Computed values

Al5Co2Ta in I4/mmm was studied in HISS, where its computed bandgap energy equals 0.00 eV.
Rb3RhH6 in Fm-3m was studied in HSE06, where its computed bandgap energy equals 4.56 eV.
Within HSE06, As4GeSTe6 in P-3m1 (under biaxial strain of +1.5% in the (0001) plane, other dimensions fixed) is found to have a computed bandgap energy of 0.43 eV.
Within HSE06, La2FeO4 in I4/mmm is found to have a computed bandgap energy of 0.00 eV.
C5H4N2O3S2 in P-1 was studied in CAM-B3LYP, where its computed bandgap energy equals 6.00 eV.
Se4Sr2V in I4/mmm was studied in HSE06, where its computed bandgap energy equals 0.00 eV.
Within r²SCAN, AlNi6Ti5 in Immm is found to have a computed bandgap energy of 0.00 eV.
MgAgAs-type ErNiSb (biaxially strained by +1% in the (110) plane) was studied in r²SCAN, where its computed bandgap energy equals 0.00 eV.
Au2GeO4Sr in I222 was studied in HSE06, where its computed bandgap energy equals 1.45 eV.
As measured, unstrained K3Li2Nb5O15 (P4bm) has a band gap of 3.2 eV (298 K). Within r²SCAN, K3Li2Nb5O15 in P4/mbm (under biaxial strain of +3% in the (110) plane, other dimensions fixed) is found to have a computed bandgap energy of 1.98 eV.
Within PBEsol, VWB4 in Pmmm (+1% uniaxial strain along [100]) is found to have a computed bandgap energy of 0.00 eV.
Al2As3In2N in Pmm2 was studied in WC, where its computed bandgap energy equals 0.00 eV.